First-principles data

compound & system & functional & remark & interlayer sliding barrier per unit area [meV/Å^2] & ideal interlayer shear strength [MPa] & 2D elastic tensor component C$_{11}$ of one layer [N/m] & 2D elastic tensor component C$_{12}$ of one layer [N/m] \\
\hline
GaSe-type In$_2$SSe bilayer (upper layer Se-In-In-S, lower layer S-In-In-Se, from the bottom) sliding from AbbA BccB to AbbA CaaC stacking & stacking sequence read from the bottom up, capital letters denote anions & r2SCAN+rVV10 & not checked against measurements & 1.246 & 277 & 63.2 & 18.8 \\